Formula	Symmetry	Case	Functional	Result
Al₇P₆Sb	#8	uniaxial [010] strain of -0.75%	GFN1-xTB (tight binding)	mean atomic volume 21.7 A^3/atom
Rb₂SCl₄	#139	-	AM05	elastic stiffness coefficient c33 20.37 GPa; elastic stiffness coefficient c44 5.57 GPa; ν (Hill average) 0.255; longitudinal wave velocity of the polycrystalline aggregate 2.719 km/s; vt (polycrystal) 1.559 km/s; Debye characteristic temperature from elastic data 158.9 K
Mg6SnO8	Fm-3m	-	vdW-DF-cx	bulk elastic modulus 128 GPa
Ba₂ZnTeO₆	#166	-	PET-MAD-S 1.6 (machine-learned potential)	lowest zone-center optical phonon frequency (negative if imaginary) -48.93 cm⁻¹
CuCo₅Ge₃	#193	-	EV93	net spin moment 0.30 μB per atom
Fe4GaAl5	P4/mmm	spins alternating (110) planes	DFT (r2SCAN)	net spin moment 0.00 μB per atom
CsLuTe₂	#194	-	DFT (PBEsol)	mean atomic volume 36.5 A^3/atom
C₁₃H₆F₄O₄S	#19	-	HSE06+D3(BJ)	calculated Eg (direct) 3.763 eV